DFT results

Within transition-state theory on r2SCAN+rVV10 with PBEsol's prefactor, a single Cu adatom on Cu(100) with W in a quarter of its top layer (remark: not checked against measurements; the added element's arrangement is assumed) is found to have a per-path rate constant for hopping in the lowest-barrier direction at 25 °C of 4800 s⁻¹, a per-path rate constant for hopping in the lowest-barrier direction at 100 °C of 290000 s⁻¹, a per-path rate constant for hopping in the lowest-barrier direction at 250 °C of 3.2e+07 s⁻¹ and a per-path rate constant for hopping in the lowest-barrier direction at 400 °C of 4.3e+08 s⁻¹.